First-principles data

[PET-MAD-S 1.6+D3(BJ) (machine-learned potential)] Sn2Hf2S5Se3 (Pm): formation energy per atom = -1.13 eV per atom
[PBEsol] NbHf2C3(001) (I4/mmm), d_slab = 20.4 Å: workfunction = 3.66 eV
[r2SCAN] PtCa6O8 (Fm-3m), O_{i}× defect, 30-atom supercell: median of the optical transition energies = 8.417 eV
[HISS] SnFeMn2 (F-43m): density of states within about 0.2 eV of the Fermi energy = 0.489 states/eV per atom, spin polarization near E_F = -61.84 %, max. atomic spin moment m_s = 4.258 Bohr magnetons
[rVV10] Mo2Ta2Se7Te (Pm), Mo_{Ta}× defect (next to 4 Se and 2 Te), relative to the pure elements, supercell of 24 atoms: formation energy E_f = 0.24 eV
[r2SCAN] Zn2AuBaGe (I4mm), In_{Au} defect, 1 in every 5 substituted: density of states within about 0.4 eV of the Fermi energy = 0.346 states/eV per atom
[r²SCAN+rVV10] NbFeSr2O6(010) (P2_1/c), d_slab = 11.1 Å (remark: not the ground state): calculated electronic band gap = 1.01 eV; vs measured: bulk NbFeSr2O6 (cubic double perovskite, Fm-3m): band gap = 2.06 eV
[r2SCAN] RhNaS2(11-20) (P-3m1), d_slab = 7.2 Å: calculated smallest direct gap = 0.553 eV